First-principles data

Calculations on the (010) surface of CaCo3O6 in Cmcm with r2SCAN meta-GGA yield a surface energy of 1.42 J/m2. Calculations on the (112) surface plane of MnV11N6 in Cm, No. 8 with r2SCAN meta-GGA yield a surface energy of 2.49 J/m2. With r2SCAN+U, we obtain for YCrSbO6 in Cc, No. 9 a net moment of 0.22 μB/atom. With r2SCAN meta-GGA, we obtain for ZrSi6 in Pmma, No. 51 a net moment of 0.00 μB/atom.